SrZnPdF6 in P312, at 300 K by r2SCAN -> lattice thermal conductivity 2.8 W/(m K), isotopically pure lattice thermal conductivity 2.8 W/(m K), lattice thermal conductivity in 100 nm grains 2.2 W/(m K), lattice thermal diffusivity 1.2 mm²/s, isochoric heat capacity 2.44 MJ/(m³ K), heat capacity weighted anharmonic linewidth percent of frequency 3.5
CdGa2SnAs4 in I-42m, at 300 K by r2SCAN+rVV10 -> lattice thermal conductivity (a) 12 W/(m K), lattice thermal conductivity (b) 12 W/(m K), lattice thermal conductivity (c) 10 W/(m K)
LaAlSe2 in Pm, at 600 K by r2SCAN -> lattice thermal conductivity (a) 2.4 W/(m K), lattice thermal conductivity (b) 3.2 W/(m K), lattice thermal conductivity (c) 2.7 W/(m K)
delafossite AgScO2 in R-3m, at 300 K by r2SCAN -> lattice thermal conductivity (a) 21 W/(m K), lattice thermal conductivity (b) 21 W/(m K), lattice thermal conductivity (c) 30 W/(m K)